Crystal  Symmetry  Case  Theory  Remark  Result
trigonal AlN₆Sc₅  P31m, No. 157  -  LDA  doubtful: it includes the strain energy of another functional's geometry  energy of mixing ΔE_mix (reference states: AlN and ScN, both in space group P63mc) 62.95 meV/atom
CCr₂Ga MAX phase  P6₃/mmc, No. 194  neutral V_Ga, 32-site supercell  PBEsol  -  average nearest-neighbor outward relaxation at the defect site 0.009 Å; max. displacement of host atoms 0.023 Å
monoclinic Cu₂NiPt (0 1 0)  C2/m, No. 12  t_film = 6.6 Å  EAM (force field)  -  specific surface energy 2.37 J/m²
chalcopyrite CuInS2  I-42d  (110) surface, 3.9 Å film  PBE  -  specific surface energy 0.32 J/m²